Calculated properties

Formula & System & Method & Remark & out-of-plane electronic sheet polarizability divided by ε_0 (slope of the potential step as a function of field) [Å] \\
\hline
3-layer stack of H-MoTe2 in AbA BcB CaC stacking & sites lettered from the bottom, anions in capitals, in an applied vertical field D/ε0, positive upward, atoms held fixed & r²SCAN+rVV10 & not checked against measurements & 18.88 \\